Simulation summary

HSE06 run on O vacancy with 2 H atoms added near the interface between orthorhombic HfO2(100) and amorphous SiO2, 0.3 Å into the orthorhombic HfO2 from interface 1 (remark: one site in one model) finished: net magnetic moment (spin only) in charge state +1 = 1 Bohr magnetons, peak single-atom spin from Hirshfeld population analysis, on Si, in the +1 charge state = 0.35 Bohr magnetons
HSE06 run on interstitial H near the interface of SiO2 on Si0.75Ge0.25(110) strained to Si, 9.4 Å into the Si0.75Ge0.25 from interface 2, bonded to 1 Ge + 1 Si at charge +1, bonded to 1 Si at charge -1 (remark: one site in one model) finished: net magnetic moment (spin only) in charge state 0 = 1 Bohr magnetons, nearest-neighbour distance of the H atom (H–Si), q = 0 = 1.574 Å, IAO charge on the hydrogen atom (q = 0) = -0.09 e, peak single-atom spin from Hirshfeld population analysis, on Ge, in the 0 charge state = 0.24 Bohr magnetons
HSE06 run on Cl-decorated V_N near the interface between Al2O3 and Al0.25Ga0.75N(0001), 1.5 Å into the Al0.25Ga0.75N from interface 1, the Ga face, (0001), of Al0.25Ga0.75N against Al2O3 (remark: one site in one model) finished: net magnetic moment (spin only) in charge state +2 = 0.00 Bohr magnetons, nearest-neighbour distance of the Cl atom (Cl–Al), q = +2 = 2.332 Å, IAO charge on the chlorine atom (q = +2) = 0.03 e
HSE06 run on near-interface V_Ge at pseudomorphic Ge on the (001) face of Si, 2.2 Å into the Ge from interface 1, at a site bonded to 4 Ge (remark: one site in one model) finished: net magnetic moment (spin only) in charge state -1 = 1 Bohr magnetons, d(Ge–Ge), shortest across the vacancy in the -1 charge state = 2.78 Å, peak single-atom spin from Hirshfeld population analysis, on Ge, in the -1 charge state = 0.17 Bohr magnetons
HSE06 run on near-interfacial V_Ge center in a GeO2-on-Ge(001) stack, 0.9 Å into the Ge from interface 1, at a site bonded to 2 Ge + 2 O (remark: one site in one model; the defect moves or rebonds away from this site) finished: net magnetic moment (spin only) in charge state -4 = 0.00 Bohr magnetons, shortest O-Ge internuclear distance across the vacancy with the defect in charge state -4 = 1.79 Å
HSE06 run on C on Si's site near the interface of SiO2 on 4H-SiC(1-100), 0.3 Å into the 4H-SiC from interface 2, at a site bonded to 3 C + 1 O (remark: one site in one model) finished: net magnetic moment (spin only) in charge state +1 = 1 Bohr magnetons, nearest-neighbour distance of the C atom (C–O), q = +1 = 1.319 Å, IAO charge on the carbon atom (q = +1) = 0.40 e, peak single-atom spin from Hirshfeld population analysis, on C, in the +1 charge state = 0.59 Bohr magnetons
HSE06 run on an O vacancy with added NH near the interface of amorphous Al2O3 on β-Ga2O3(-201), 1.1 Å into the β-Ga2O3 from interface 1 (remark: one site in one model; the passivant doesn't stay bonded at the defect) finished: net magnetic moment (spin only) in charge state +2 = 0.00 Bohr magnetons
HSE06 run on Au on Si's site near the interface of pseudomorphic Si0.75Ge0.25 on Si(001), 2.0 Å into the Si from interface 1, at a site bonded to 4 Si (remark: one site in one model) finished: net magnetic moment (spin only) in charge state +1 = 0.00 Bohr magnetons, nearest-neighbour distance of the Au atom (Au–Si), q = +1 = 2.412 Å, IAO charge on the gold atom (q = +1) = 0.62 e